DFT results

At the transition-state theory on r²SCAN+rVV10 level, the reaction Ru(EtCp)2 → C14H17Ru* + H* (by C-H scission; Ru(EtCp)2 = bis(ethylcyclopentadienyl)ruthenium) at a full inhibitor layer of octylphosphonic acid (bound by OctPO3H2 → PC8H18O3* + ½ H2; 5.7 per nm²) on bare ruthenium(0001) (1.57 nm² surface unit cell, gas-phase pressure of 10 Pa) (remark: not checked against measurements; a structure isn't fully relaxed; a surface atom is drawn up, over an unknown barrier; from a constrained structure, not a true saddle; with estimated vibrations) shows a log10 of the prefactor of the reaction from the adsorbed state in s⁻¹ (250 °C) of 12.8 and a log10 of the rate constant of the reaction from the adsorbed state in s⁻¹ (250 °C) of -103.8.
At the optB88-vdW//r²SCAN+rVV10 level, the reaction [C6H7N]* + HfCl4 → [C6H7N]·HfCl4 at a full inhibitor layer of aniline (bound by aniline → aniline*; 0.9 per nm²) on fluorine-functionalized amorphous Al2O3 at a coverage of 7.2 F/nm² (in-plane cell area 1.11 nm²) (remark: not checked against measurements; one patch of a glass that a learned potential made; the slab has a lower form) shows a reaction energy (from the separated reactants to the separated products) of 1.28 eV.
According to r²SCAN+rVV10, the reaction ZrCp(NMe2)3 → Zr(C5H5)(NMe2)2* + NMe2* (ZrCp(NMe2)3 = (cyclopentadienyl)tris(dimethylamido)zirconium) at a full inhibitor layer of (dimethylamino)trimethylsilane (bound by SiMe3(NMe2) → SiC5H14N* + ½ H2; 2.0 per nm²) on bare tungsten(110) (in-plane cell area 1.48 nm²) (remark: an unconfirmed saddle; the inhibitors move aside, over an unknown barrier) has a Bader charge of the reacting W atom at the transition state of 0.25 e, a Bader charge of the reacting Zr atom at the transition state of 2.17 e and a Bader charge of the reacting N atom at the transition state of -1.18 e.
According to HSE06-D3(BJ)//r²SCAN+rVV10, H2 adsorbed on amorphous Si3N4 with 4.3 NH2 and 4.3 NH per nm², carrying the product of Mo(MeCp)(CO)2(NO) → Mo(MeCp)(CO)(NO)* + CO (in-plane cell area 1.16 nm²) (remark: not checked against measurements; one patch of a glass that a learned potential made; the reference surface relaxed to a lower form; the slab has a lower form) has a molecular adsorption energy (negative if bound) of -0.11 eV.
According to rev-vdW-DF2//r²SCAN+rVV10, the reaction [C6H6N]* + AlHMe2 → Me* + [C6H6N]AlHMe (AlHMe2 = hydridodimethylaluminium) at a full inhibitor layer of aniline (bound by aniline → C6H6N* + ½ H2; 5.4 per nm²) on bare Cu(111) (1.48 nm² cell) (remark: not checked against measurements; a lower path may exist; an inhibitor lifts off the surface, over an unknown barrier; includes a rearrangement of the surface; its electronic state is in doubt; the top may be a constrained point on the way into the layer) has a transition-state energy (relative to the separated reactants) of 3.21 eV.
According to transition-state theory on optB88-vdW//r²SCAN+rVV10, bis(ethylcyclopentadienyl)ruthenium adsorbed on a full inhibitor layer of 3-hexyne (bound by hexyne + H* → C6H11*; 2.7 per nm²), less one molecule per cell, on OH-terminated a-WO3 (4.1 OH/nm²) as a model for tungsten native oxide (1.46 nm² surface unit cell, gas-phase pressure of 10 Pa) (remark: not checked against measurements; one patch of a glass that a learned potential made; with estimated vibrations) has a log10 of the equilibrium fractional coverage by the intact molecule, ignoring reactions (250 °C) of -3.2.
At the HSE06-D3(BJ)//r²SCAN+rVV10 level, dicobalt hexacarbonyl tert-butylacetylene adsorbed on a full inhibitor layer of (dimethylamino)trimethylsilane (bound by SiMe3(NMe2) + H* → SiC3H9* + C2H7N; 2.8 per nm²), less one molecule per cell, on amorphous SiO2 with 4.1 OH per 100 Å² of surface (in-plane cell area 1.45 nm²) (remark: not checked against measurements; one patch of a glass that a learned potential made; the slab has a lower form) shows a molecular adsorption energy (negative if bound) of -0.94 eV.
At the HSE06-D3(BJ)//r²SCAN+rVV10 level, the reaction C4H7O2* + H2O → nPrCOOH + OH* at a full inhibitor layer of butanoic acid (bound by nPrCOOH + OH* → C4H7O2* + H2O; 5.0 per nm²) on amorphous HfO2 with 6.7 OH per 100 Å² of surface (in-plane cell area 1.19 nm²) (remark: r2SCAN+rVV10 missed its lab check on layers' densities and losses; one patch of a glass that a learned potential made) shows a reaction energy (from the separated reactants to the separated products) of 1.27 eV.
At the r²SCAN+rVV10 level, trichloro(cyclopentadienyl)hafnium adsorbed on bare cobalt(0001) (in-plane cell area 0.84 nm²) shows a change in the cell's dipole moment on adsorption (positive if its positive end points outward) of 0.56 e Å, a change in work function on adsorption of -1.20 eV, a zero-point correction to the adsorption energy of 0.00 eV and a harmonic entropy of adsorption (250 °C, 1 bar) of -199 J/(mol K).
According to r²SCAN+rVV10, the reaction Hf(MeCp)2Me(OMe) → Hf(MeCp)2Me* + OMe* (Hf(MeCp)2Me(OMe) = methoxo(methyl)bis(methylcyclopentadienyl)hafnium) on clean (110)-oriented NiAl surface (in-plane cell area 0.92 nm²) (remark: not checked against measurements) has a reaction energy (from the separated reactants to the adsorbed products, with the surface annealed) of -0.51 eV.
According to transition-state theory on rev-vdW-DF2//r²SCAN+rVV10, the reaction Hf(MeCp)2Me(OMe) → Hf(MeCp)2(OMe)* + Me* (opening one of the surface's Si-Si bonds; Hf(MeCp)2Me(OMe) = methoxo(methyl)bis(methylcyclopentadienyl)hafnium) on Si(100)-(2×1), with one H on each dimer atom (1.18 nm² cell, gas at 10 Pa) (remark: this method missed its lab check on sticking probabilities; from a constrained structure, not a true saddle; with estimated vibrations) has a log10 of the rate constant of the reaction from the adsorbed state in s⁻¹ (250 °C) of -1.6.
At the HSE06-D3(BJ)//r²SCAN+rVV10 level, the reaction [C4H9O3P]H* + MoCl5 → [C4H9O3P]MoCl4* + HCl at a full inhibitor layer of butylphosphonic acid (bound by BuPO3H2 + OH* → PC4H10O3* + H2O; 3.4 per nm²), less one molecule per cell, on amorphous MoO3, OH coverage 4.1 nm⁻² (native MoOx model) (in-plane cell area 1.46 nm²) (remark: not checked against measurements; a chelated product may be lower; one patch of a glass that a learned potential made; the reference layer relaxed to a lower form) shows a reaction energy (from the separated reactants to the separated products) of 0.19 eV.